Simulation summary

MoSi₂(s) growth from the gas-phase reactants Mo(C₆H₆)₂ + 2 SiHCl₃ + 2 H₂ with 2 C₆H₆ and 6 HCl as gaseous by-products / r2SCAN+rVV10//rev-vdW-DF2 (remark: this method missed its lab check, putting depositions too far uphill) / free energy of reaction, ΔGr, at 200 °C and a partial pressure of 1 bar for each gas -0.27 eV
reaction Ru(Me-amd)2(CO)2(g) → Ru(s) + 2 C2H4(g) + 4 HCN(g) + 2 CO(g) + 3 H2(g), Me-amd: N,N'-dimethylacetamidinate / r2SCAN+rVV10//rev-vdW-DF2 (remark: this method missed its lab check, putting depositions too far uphill) / free energy of reaction, ΔGr, at 400 °C and a partial pressure of 1 bar for each gas -0.20 eV
reaction Ni(PF3)4(g) + SiH3N(CH3)2(g) → NiSi(s) + 4 PF3(g) + CH3NCH2(g) + 2 H2(g) / r2SCAN+rVV10//rev-vdW-DF2 (remark: this method missed its lab check, putting depositions too far uphill) / free energy of reaction, ΔGr, at 200 °C and a partial pressure of 1 bar for each gas -0.79 eV / free energy of reaction, ΔGr, at 300 °C and a partial pressure of 1 bar for each gas -1.51 eV / free energy of reaction, ΔGr, at 400 °C and a partial pressure of 1 bar for each gas -2.22 eV
reaction Sc(Me-amd)3(g) + 3 Al(C2H5)3(g) → Al3Sc(s) + 3 CH3CHNCH3(g) + 9 C2H4(g) + 3 HCN(g) + 6 H2(g), Me-amd: N,N'-dimethylacetamidinate / RPBE//rev-vdW-DF2 (remark: this method missed its lab check, putting depositions too far uphill) / free energy of reaction, ΔGr, at 200 °C and a partial pressure of 1 bar for each gas 0.31 eV